Calculated properties

rev-vdW-DF2 predicts that the band of the antisymmetric Si-O stretch of O bonded to two Si (one mode per cell) at the reacting site before the step O-SiMe3* + AlCl3 → O-AlCl2* + SiMe3Cl (earlier: SiMe3(NMe2) binds at O-H and loses NMe2 as HNMe2) on α-cristobalite SiO2(101) surface with 4.9 single silanol groups per nm² (supercell cross-section 1.6 nm²) (remark: such values missed their lab check in r2SCAN+rVV10) has a harmonic wavenumber of 1043 cm-1.